In2YCsI4Br2 [P1, #1], +2% [001] uniaxial strain by r2SCAN meta-GGA -> uniaxial stress, positive in tension 0.109 GPa
Ba2LaTaO6 [R-3], +0.8% uniaxial strain along [1-100] by r2SCAN meta-GGA (remark: doubtful: the cells may differ in a second way, such as a distortion that only some of them made, so their differences needn't come from the stated change) -> uniaxial stress, positive in tension 0.643 GPa